DFT results

1. (0 0 1) tetragonal YOsSi surface [#129]: RPBE E<sub>a</sub>(H<sub>2</sub>(g) dissociative adsorption, RPBE) 0.29 eV, activation barrier E<sub>a</sub> for H<sub>2</sub>(ads) dissociation calculated with the RPBE functional 0.35 eV, DFT-RPBE transition state energy for dissociative chemisorption of H<sub>2</sub> 0.29 eV, ΔE<sub>ads</sub> of undissociated H<sub>2</sub> at the RPBE level -0.06 eV, final-state energy E<sub>FS</sub> for H<sub>2</sub> dissociation (adjacent fragments, RPBE) -0.21 eV
2. (1 1 2) tetragonal LaRuCuSn<sub>2</sub> surface [#129]: RPBE (remark: on (112), nearest to Ru) E<sub>a</sub>(H<sub>2</sub>(g) dissociative adsorption, RPBE) 0.28 eV, DFT-RPBE transition state energy for dissociative chemisorption of H<sub>2</sub> 0.28 eV, final-state energy E<sub>FS</sub> for H<sub>2</sub> dissociation (adjacent fragments, RPBE) -0.54 eV